## W2MoSi6 (space group C2/m), neutral W vacancy, 27-atom cell, from the pure elements
GGA-PBE results
energy of formation: 3.14 eV

## YB6 (space group No. 221), neutral yttrium-site vacancy (V_Y), supercell size: 28 atoms, chemical potential limit: Y-rich
GGA-PBEsol results
energy of formation: 3.35 eV

## Li2TaNbO6 (space group No. 146), neutral niobium-site vacancy (V_Nb), 40 atoms per supercell, pure elements as reference
GGA-PBEsol results
energy of formation: 16.74 eV

## K3TaNb2O9 (space group No. 99), neutral niobium-site vacancy (V_Nb) (site 1 of 2), 30 atoms per supercell, pure elements as reference
GGA-PBE results
energy of formation: 16.81 eV

## SnGeO4 (space group No. 14), neutral oxygen-site vacancy (V_O) (next to 1 Ge and 2 Sn), 24 atoms per supercell, pure elements as reference
SevenNet-0 (machine-learned potential) results
energy of formation: 2.97 eV

## W3MoSi8 (space group P2/m), neutral W vacancy (site 1 of 2), 24-atom cell, from the pure elements
PET-OMat-S (machine-learned potential) results
energy of formation: 3.58 eV

## TaSiC2 (space group No. 186), neutral silicon-on-carbon antisite (Si_C) (next to 3 Si and 1 Ta), 32 atoms per supercell, pure elements as reference
PET-MAD-S 1.6 (machine-learned potential) results
energy of formation: 2.69 eV

## GeSi5 (space group No. 44), neutral germanium-site vacancy (V_Ge), supercell size: 30 atoms, chemical potential limit: Ge-rich
GGA-PBEsol results
energy of formation: 3.45 eV